DFT results

orthorhombic Sc$_{4}$GaTe (#62) was studied in r2SCAN+rVV10 (remark: the magnetic order is undecided), where its net magnetization equals 0.09 Bohr magnetons per atom.

Within r2SCAN, orthorhombic TaNb$_{3}$C$_{4}$ (#65) is found to have a net magnetization of 0.00 Bohr magnetons per atom.

Within r2SCAN+rVV10, tetragonal Y$_{4}$Ni$_{3}$Bi$_{8}$ (#111) is found to have a net magnetization of 0.00 Bohr magnetons per atom.

Within r2SCAN, tetragonal RhPd$_{2}$ (#139) is found to have a net magnetization of 0.75 Bohr magnetons per atom.